Calculated properties

Formula, Space group, Case, Functional, Remark, Result
Ga₂AlAsSb₂, #6, "gallium-site tin (site 3 of 4), 1 in 8", r2SCAN, -, lattice parameter a 7.422 Å; lattice parameter b 4.282 Å; c-axis length 10.44 Å; mean dopant–neighbour distance over the 4 closest atoms 2.752 Å; volumetric strain based on volume per atom 2.887 %
CaAuP, #194, "phosphorus-site antimony, 1 in 8", r2SCAN, -, lattice parameter a 4.313 Å; c-axis length 8.002 Å; mean dopant–neighbour distance over the 3 closest atoms 2.661 Å; volumetric strain based on volume per atom 3.059 %
Mn3Si, Fm-3m, "Cu substituting for Si, 1 in 8", r2SCAN, "doubtful: the cells may be in different spin or electronic states, so their differences needn't come from the stated change", lattice parameter a 5.890 Å; mean dopant–neighbour distance over the 8 closest atoms 2.622 Å; volumetric strain based on volume per atom 18.27 %
CsCl-type RhAl, -, "rhodium-site lead, 1 in 16", r2SCAN, -, lattice parameter a 3.014 Å; mean dopant–neighbour distance over the 8 closest atoms 2.753 Å; volumetric strain based on volume per atom 3.723 %
HfZrS₂Se₂, #156, "selenium-site tellurium (site 4 of 4), 1 in 16", r²SCAN+D3(BJ), -, lattice parameter a 3.719 Å; c-axis length 24.23 Å; mean dopant–neighbour distance over the 3 closest atoms 2.890 Å; volumetric strain based on volume per atom 0.880 %
LaCuIrGe₂, #119, "iridium-site palladium, 1 in 5", r2SCAN, -, lattice parameter a 4.267 Å; c-axis length 10.27 Å; mean dopant–neighbour distance over the 4 closest atoms 2.522 Å; volumetric strain based on volume per atom 0.545 %
K₂AlF₆, #164, -, r2SCAN, -, lattice parameter a 5.590 Å; c-axis length 4.554 Å; mass density 2.953 g/cc; ⟨dNN⟩ 2.018 Å; minimum interatomic distance 1.799 Å
PtNiO₂, -, "thin (112̄0)-oriented layer, about 7 Å thick (on the ordered crystal's own axes)", PBEsol, not the ground state, lattice parameter a 4.932 Å; lattice parameter b 6.176 Å; ⟨dNN⟩ 1.911 Å; thickness between the outermost atoms 5.673 Å
A15 Nb₃Pt, #223, "niobium-site ruthenium, 1 in 24", r2SCAN, -, lattice parameter a 5.156 Å; mean dopant–neighbour distance over the 14 closest atoms 2.976 Å; volumetric strain based on volume per atom -0.841 %
rhombohedral perovskite LaCuO₃, -, "lanthanum-site gadolinium, 1 in 8", PBEsol, -, lattice parameter a 5.469 Å; c-axis length 12.98 Å; mean dopant–neighbour distance over the 9 closest atoms 2.551 Å; volumetric strain based on volume per atom -0.527 %
CaNb₃O₈, #1, -, r2SCAN, -, lattice parameter a 3.899 Å; lattice parameter b 6.891 Å; c-axis length 6.948 Å
Cu₂HfP₂, #164, "hafnium-site scandium, 1 in 6", r2SCAN, -, lattice parameter a 3.784 Å; c-axis length 6.139 Å; mean dopant–neighbour distance over the 6 closest atoms 2.669 Å; volumetric strain based on volume per atom 0.174 %
Li₅NbO₅, #15, -, HSE06, -, lattice parameter a 5.645 Å; lattice parameter b 9.220 Å; c-axis length 8.944 Å
In₇AlAs₅Sb₃, #6, "arsenic-site silicon (site 1 of 5), 1 in 10", r2SCAN, -, lattice parameter a 7.619 Å; lattice parameter b 4.385 Å; c-axis length 14.61 Å; mean dopant–neighbour distance over the 4 closest atoms 2.578 Å; volumetric strain based on volume per atom -0.370 %
Y₂Ir₃Ga, #166, "gallium-site aluminum, 1 in 4", r2SCAN, -, lattice parameter a 5.551 Å; c-axis length 12.04 Å; mean dopant–neighbour distance over the 6 closest atoms 2.552 Å; volumetric strain based on volume per atom -0.020 %
LaYCu₂O₄, #164, "oxygen-site sulfur (site 2 of 2), 1 in 16", r2SCAN, -, lattice parameter a 3.721 Å; c-axis length 11.48 Å; mean distance between the dopant and the closest atom 2.003 Å; volumetric strain based on volume per atom 2.856 %